DFT results

Formula	Space group	Case	Method	Vibrational energy ħω of Cl in the fixed host (lowest of three modes) [meV]	Vibrational energy ħω of Cl in the fixed host (middle of three modes) [meV]	Vibrational energy ħω of Cl in the fixed host (highest of three modes) [meV]
iridium silicide (IrSi)	Pnma, no. 62	V_Ir–Cl complex, Cl coordination: 4 Si + 1 Ir	DFT-r2SCAN	32	33	40